Simulation summary

Mg1 Pd4 Sn2 in R-3m; DFT (r2SCAN); EFG V<sub>zz</sub> (Mg) -0.18 ×10²¹ V/m²; asymmetry parameter of the electric field gradient at Mg 0.00; Mg NQCC (absolute value) 0.849 MHz; highest ν<sub>NQR</sub>(Mg) 0.255 MHz; EFG V<sub>zz</sub> (Sn) 1.36 ×10²¹ V/m²; asymmetry parameter of the electric field gradient at Sn 0.00
Ti4MnSb2 in I4/mcm; DFT (r2SCAN); calculated band gap with SOC 0.00 eV
Au1 Ba1 Ca1 Sr2 in P4/mmm; DFT (r2SCAN); modulus of rigidity (G) 10.7 GPa; Young's modulus (Y) 27.4 GPa; ν 0.27; density 3.96 g/cm3; bulk modulus (K) 20.1 GPa; universal anisotropy factor A<sub>U</sub> 0.10
MgNbNi2Sn2 in R3m; DFT (r2SCAN); lightness in the CIE L*a*b* color space 76; a* -4; b* (CIELAB color) 2; colour coordinate C* (CIELAB) 5
SrPdPtIn2 in P4/nmm; DFT (r2SCAN); occupation n_4d per Pd atom 9.4; centre of gravity of the occupied Pd 4d states with respect to the Fermi energy -2.96 eV; occupation n_5d per Pt atom 9.2; centre of gravity of the occupied Pt 5d states with respect to the Fermi energy -3.12 eV; occupation n_5s per In atom 1.3; centre of gravity of the occupied In 5s states with respect to the Fermi energy -5.73 eV
Li2AgTcF8 in Cmmm; DFT (r2SCAN); electron effective mass along the c axis 2.1 mₑ; conduction-band effective mass along b 14 mₑ
AgAu4Zn2Si in R-3m; DFT (r2SCAN); unscreened Drude plasma frequency ħω_p 7.23 eV; smallest principal value of unscreened ħω_p 6.78 eV; lowest plasmon excitation energy 11.81 eV; plasmonic quality factor −ε<sub>1</sub>/ε<sub>2</sub> at 633 nm 1.3; solar absorptivity of the opaque material 20 %; T<sub>lum</sub> (film thickness 10 nm) 25 %
Hf3 O10 Sr4 in Cmce; DFT (r2SCAN); m<sub>e</sub>* (DOS) 1.3 mₑ; CB effective density of states at 300 K 3.9e+19 per cm³; energy distance from the lowest conduction band to the next 0.00 eV; effective mass of holes 4.4 mₑ; density of states effective mass of holes 6.5 mₑ; effective valence band density of states (300 K) 4.1e+20 per cm³
Bi2 Sb2 Te3 in R-3m; r2SCAN+rVV10; optical dielectric constant (real part, 633 nm) -18; imaginary part of the dielectric function at 633 nm 47
SiO<sub>2</sub> (silicon(IV) oxide) in Cc; r2SCAN shifted to the HSE06 gap; direct absorption edge (α = 1 μm⁻¹) 9.20 eV; calculated energy difference ΔE (absorption onset minus band gap) 1.70 eV; direct absorption edge (α = 10 μm⁻¹) 9.56 eV; α at 589 nm (direct transitions only) 0.00 per μm; photovoltaic efficiency limit of a 0.5 μm film from direct optical transitions 0.0 %
Ge1 In2 Te4 in I-4; hybrid DFT (HSE06); calculated direct band gap 1.68 eV; calculated band gap with SOC 1.01 eV; calculated SOC-corrected minimum direct gap 1.51 eV
B6 Ba1 Eu6 H2 O26 Si3 in P6mm; DFT (r2SCAN); m<sub>e</sub>* (DOS) 14 mₑ; CB effective density of states at 300 K 1.3e+21 per cm³; energy of the next same-spin conduction band above the lowest conduction band 0.00 eV; spin splitting between the conduction band edges 3.88 eV; effective mass of holes 8.7 mₑ; density of states effective mass of holes 6.2 mₑ